## triclinic CsVOBrCl$_3$ in P1, No. 1
r2SCAN+D3(BJ) results
remark: doubtful
mean high-frequency relative permittivity: 3.268
directionally averaged long-wavelength refractive index: 1.808

## hexagonal Ti$_3$Ru$_2$CoAl$_3$ in P$\bar{6}$2m, No. 189
mBEEF results
density of electronic states g(E) within roughly 0.2 eV on either side of the Fermi level: 0.635 states/eV per atom

## cubic OsGa in Pm$\bar{3}$m, No. 221
HISS results
calculated bandgap energy: 0.00 eV

## trigonal TaMo$_5$ in P$\bar{3}$m1, No. 164
hybrid DFT (HSE06) results
incompressibility: 275 GPa